DFT results

PBE+D3(BJ) gives orthorhombic AlB$_3$N$_4$ (space group Imm2, no. 44) (under 2 GPa pressure) a longest distance from Al to its first shell of neighbours of 1.695 Å and a change in volume of -4.986 %.